{"formula": "ZrB2", "sg": "P6/mmm", "case": "Sn migration by the vacancy mechanism, on Zr's site, paired with a vacancy of Zr", "xc": "RPBE on r2SCAN geometries", "remark": "not checked against measurements; activation energies built on it missed their lab check", "migration energy in the (001) plane [eV]": 4.98, "upper bound on the migration barrier for three-dimensional diffusion [eV]": 8.21, "highest saddle-point energy for solute jumps, relative to the most stable solute–vacancy pair [eV]": 0.75}
{"formula": "hydroxylated (-111) surface of monoclinic HfO2 with 2.3 terminal and 2.3 bridging OH groups per nm²", "case": "C atom (in C12H14Hf; bonded to 3 H and C; 2.4 Å above the adsorbate-free surface's top heavy atom) of the adsorbed product of the step O-H* + O-Hf(MeCp)2(OMe)* → (O)2Hf(MeCp)2* + MeOH (earlier: Hf(MeCp)2Me(OMe) binds at O-H and loses Me as CH4), areal coverage of 0.76 per square nanometer", "xc": "HSE06 ΔSCF on r2SCAN+rVV10 geometries", "remark": "not checked against measurements; the product may have lower forms", "core-level C 1s binding-energy shift (relative to C bonded to 3 H and C in gaseous Hf(MeCp)2Me(OMe)) [eV]": -0.30}
{"formula": "hydroxylated α-cristobalite SiO2(101) with 4.9 single silanols per nm²", "case": "reaction O-Mn(C5H5)* + H2O + H2O → O-Mn(OH)* + CpH + H2O (co-reactant's ligand exchange; following O-H* + MnCp2 → O-Mn(C5H5)* + CpH; the grafted Mn is bonded to one O and one OH of the surface), surface supercell of 1.63 nm²", "xc": "r2SCAN+rVV10", "remark": "a second program differs on some of this step's energies; the reference surface isn't in its lowest form; the reference surface relaxed to a lower form", "Mn–O distance for the bond formed in the reaction, in the product [Å]": 1.88}
{"formula": "amorphous oxide of Ga and Zn in the atomic ratio 2:1", "case": "Ga atom (neighbours O at 1.82, 1.85, 1.90 and 1.91 Å; nearest metal Ga at 3.02 Å; 2.16 Å from the defect) at an O vacancy (charge +2; the missing O was bonded to 2 Ga and 2 Zn; nearest metals Ga at 2.2 Å, Zn at 2.4 Å, Ga at 2.4 Å, Zn at 2.7 Å and Zn at 2.8 Å)", "xc": "r2SCAN meta-GGA", "remark": "not checked against measurements; a learned potential made the glass; without the cell's charged background, about 0.2 eV higher per unit of positive charge; with the core hole its sign may differ", "initial-state chemical shift of the Ga 1s binding energy from its mean in the defect-free film [eV]": 0.71, "initial-state Ga 1s core-level binding energy shift relative to the same atom in the defect-free structure [eV]": 0.67}
{"formula": "substitutional Ni on the W site with an adjacent H adatom in freestanding single-layer 2H-WSe2", "xc": "dielectric-dependent range-separated hybrid r2SCAN", "remark": "such values missed their lab check", "donor level (+/0) above Ev [eV]": 0.69, "donor ionization energy (+/0) [eV]": 1.88, "ε(+1/0) vs. vacuum [eV]": -5.07, "acceptor ionization energy (0/-) [eV]": 1.50, "acceptor level (0/-) below Ec [eV]": 1.08, "ε(0/-1) vs. vacuum [eV]": -4.27}
{"formula": "CH2CH2CH2CHCHCH ring adsorbed on Ir(100)", "xc": "r2SCAN+rVV10//rev-vdW-DF2", "remark": "the same calculation in rev-vdW-DF2 missed its lab check", "formation energy referenced to gas-phase CH4 and H2 [eV]": 3.88}
{"formula": "In-Ga-Zn oxide (amorphous, 10:1:1 metal atomic ratio)", "case": "O atom (bonded to 2 In and 1 Ga; 3.17 Å from the defect) at interstitial H (charge -1; as a hydroxyl; nearest metals In at 2.5 Å, In at 2.7 Å, In at 2.8 Å, Ga at 2.8 Å and Ga at 2.9 Å)", "xc": "LAK on r2SCAN geometries", "remark": "such values missed their lab check; a learned potential made the glass; it may ionize in a larger cell; metals trap two of the electrons, and in HSE06 such forms are almost never as stable as charge +1", "C_Q (e²qQ/h) of ¹⁷O [MHz]": -4.02}
{"formula": "polar orthorhombic (Pca21) HfO2 with La on 6.25% of the cation sites and Ta on 6.25% of the cation sites", "case": "(001) film at +2% biaxial strain, one quasi-random Hf28La2Ta2O64 cell, uniform polarization reversal with oxygen crossing the cation planes, through Pbcm", "xc": "r2SCAN+rVV10", "volume per cation site at the transition state [Å³]": 33.62, "theoretical band gap Eg (at the transition state) [eV]": 3.92}
{"formula": "an intermediate of the gas-phase ligand exchange NiCl2 + In(CH3)3 → Ni(CH3)Cl + In(CH3)2Cl", "case": "triplet, with both the old and the new bonds", "xc": "PBE0-D3(BJ)//ωB97X-D3(BJ)", "remark": "not checked against measurements", "enthalpy minus the summed enthalpies of the isolated reactants, all at 298 K [kJ/mol]": -111.9}
{"formula": "clean CoSi2(111) with the surface stacking sequence Si/Co/Si", "case": "N atom (bonded to 2 C and Zr, and to Si of the surface; one of 3 alike) of intact adsorbed ZrCp(NMe2)3, areal coverage of 0.91 per square nanometer", "xc": "RPBE ΔSCF on r2SCAN+rVV10 geometries", "remark": "not checked against measurements; partly dissociated, with a bond stretched by over 18%", "core-level N 1s binding-energy shift (relative to N bonded to 2 C and Zr in gaseous ZrCp(NMe2)3, a mean over 3 such atoms, after adding the adsorbate-free surface's work function) [eV]": 1.20}
{"formula": "Ga1 N1", "case": "Fe on the Ga site next to Li on the Ga site, charge -2, spin 5/2, about Cs symmetry, nucleus: Ga with 4 N at 1.93 to 1.96 Å, 3.18 Å from the atom with the most spin, mean of 2 alike", "xc": "HSE06 hybrid DFT", "remark": "the isotropic part lacks core polarization", "A_iso(⁶⁹Ga) [MHz]": 6.49, "⁶⁹Ga anisotropic hyperfine parameter b (A∥ = a + 2b) [MHz]": 0.79}
{"formula": "O2* dissociation to 2 O* on Rh(111) pre-covered with 6.0 P atoms/nm²", "case": "A = 1.01 nm²", "xc": "harmonic transition-state theory on RPBE//rev-vdW-DF2", "remark": "no saddle, as the path falls straight to the products; may be too fast, as any rise to the separated fragments isn't counted; a reactant or product has no intact minimum", "log10 kb (s⁻¹ per site, unit coverages) at 300 °C": -19.5}